According to MACE-MPA-0+D3(BJ) (machine-learned potential), ordered HfS0.5Se1.5 (space group P-3m1) (P-3m1 atomic arrangement with 12% mixed pairs) has an energy relative to the P-3m1 order with 25% unlike pairs of -4.070 meV/atom.